lanthanum copper selenide La3CuSe6 [#11]; r²SCAN+rVV10 shifted to the HSE06 gap; α at 589 nm (direct transitions only): 18 per μm
La4TiO4Se4 [#12]; r²SCAN shifted to the HSE06 gap; α at 589 nm (direct transitions only): 5.0 per μm
lithium mercury aluminum fluoride Li2HgAlF8 [#65]; r²SCAN shifted to the HSE06 gap; α at 589 nm (direct transitions only): 43 per μm
KIrTeO6 [Imma]; r²SCAN shifted to the HSE06 gap; α at 589 nm (direct transitions only): 50 per μm
SrCuSbOSe2 [#11]; r²SCAN shifted to the HSE06 gap; α at 589 nm (direct transitions only): 6.0 per μm
rubidium neptunium chloride RbNpCl4 [#15]; r²SCAN+rVV10 shifted to the HSE06 gap; α at 589 nm (direct transitions only): 5.5 per μm
Rb2HgSeBr6 [I4/mmm]; r²SCAN+rVV10 shifted to the HSE06 gap; α at 589 nm (direct transitions only): 16 per μm
CuAu3F9 [C2221]; r²SCAN shifted to the HSE06 gap; α at 589 nm (direct transitions only): 4.0 per μm
V4O3F9 [C2]; r²SCAN+U shifted to the HSE06 gap; α at 589 nm (direct transitions only): 5.2 per μm
cesium gold germanide Cs3AuGe4 [#59]; r²SCAN shifted to the HSE06 gap; α at 589 nm (direct transitions only): 21 per μm
ZnGaF6 [R-3]; r²SCAN shifted to the HSE06 gap; α at 589 nm (direct transitions only): 30 per μm
strontium nickel rhodium oxide Sr3NiRhO6 [#167]; r²SCAN+U shifted to the HSE06 gap; α at 589 nm (direct transitions only): 20 per μm
cesium manganese indium chloride Cs2MnInCl6 [#166]; r²SCAN+U+rVV10 shifted to the HSE06 gap; α at 589 nm (direct transitions only): 3.5 per μm
Pa(SO4)2I [#164]; r²SCAN shifted to the HSE06 gap; α at 589 nm (direct transitions only): 32 per μm
cesium copper fluoride Cs2Cu2F7 [#12]; r²SCAN shifted to the HSE06 gap; α at 589 nm (direct transitions only): 7.6 per μm
MoO2ICl [Cc]; r²SCAN+rVV10 shifted to the HSE06 gap; α at 589 nm (direct transitions only): 33 per μm; ideal solar cell efficiency for a 0.5 μm thick absorber with direct absorption only: 32.4 %
GeS [P21/m]; r²SCAN+rVV10 shifted to the HSE06 gap; α at 589 nm (direct transitions only): 30 per μm
rubidium iron chromium selenide Rb2FeCrSe4 [#70]; r²SCAN+rVV10 shifted to the HSE06 gap; α at 589 nm (direct transitions only): 5.0 per μm
Cs2Cu2Te3 [P-1]; r²SCAN+rVV10 shifted to the HSE06 gap; α at 589 nm (direct transitions only): 17 per μm
AgOs(PO4)2 [#12]; r²SCAN shifted to the HSE06 gap; α at 589 nm (direct transitions only): 21 per μm
sodium iridium fluoride NaIrF6 [#148]; r²SCAN shifted to the HSE06 gap; α at 589 nm (direct transitions only): 8.9 per μm
Tl2MoI4Cl2 [#2]; r²SCAN+U+rVV10 shifted to the HSE06 gap; α at 589 nm (direct transitions only): 4.2 per μm
C16H8N2 [#2]; r²SCAN+rVV10 shifted to the HSE06 gap; α at 589 nm (direct transitions only): 5.3 per μm
silver cobalt fluoride AgCoF4 [#2]; r²SCAN+U shifted to the HSE06 gap; α at 589 nm (direct transitions only): 10 per μm; ideal solar cell efficiency for a 0.5 μm thick absorber with direct absorption only: 22.2 %
potassium nickel scandium sulfide KNiScS3 [#11]; r²SCAN shifted to the HSE06 gap; α at 589 nm (direct transitions only): 27 per μm
strontium silver nitride Sr2AgN [#160]; r²SCAN+rVV10 shifted to the HSE06 gap; α at 589 nm (direct transitions only): 32 per μm
iron indium plutonium oxide FeIn2PuO8 [#65]; r²SCAN+U shifted to the HSE06 gap; α at 589 nm (direct transitions only): 3.5 per μm
Zr2MoO6 [P-1]; r²SCAN+U shifted to the HSE06 gap; α at 589 nm (direct transitions only): 7.6 per μm
Rb2Te3 [Pnma]; r²SCAN+rVV10 shifted to the HSE06 gap; α at 589 nm (direct transitions only): 15 per μm
AmSi2O2N2 [#1]; r²SCAN shifted to the HSE06 gap; α at 589 nm (direct transitions only): 4.5 per μm
FrAuPo2 [#127]; r²SCAN+rVV10 shifted to the HSE06 gap; α at 589 nm (direct transitions only): 44 per μm; ideal solar cell efficiency for a 0.5 μm thick absorber with direct absorption only: 19.8 %
FeSn3(PO4)6 [#146]; r²SCAN+U shifted to the HSE06 gap; α at 589 nm (direct transitions only): 12 per μm